crystal  space group  method  remark  result
nickel molybdenum oxide Ni2Mo3O8  P63mc  HSE06  -  calculated smallest direct gap 2.79 eV
C14H18ClNO3  P-1  HSE06  -  calculated smallest direct gap 3.57 eV; bandgap calculated with spin–orbit coupling (SOC) 3.53 eV
Tb2SiO4Se  Pbcm  HSE06  4f levels left out  calculated smallest direct gap 3.72 eV
magnesium zinc beryllium oxide MgZn2BeO4  I-42m  HSE06  -  calculated smallest direct gap 3.99 eV; bandgap calculated with spin–orbit coupling (SOC) 3.99 eV
orthorhombic rhenium hexafluoride  -  HSE06  -  calculated smallest direct gap 1.82 eV
CsH2F3  P212121  HSE06  -  calculated smallest direct gap 9.26 eV; bandgap calculated with spin–orbit coupling (SOC) 9.25 eV
Ce3PN5  I4/mcm  HSE06  -  calculated smallest direct gap 0.23 eV
strontium metasilicate  P212121  HSE06  -  calculated smallest direct gap 6.61 eV; bandgap calculated with spin–orbit coupling (SOC) 6.48 eV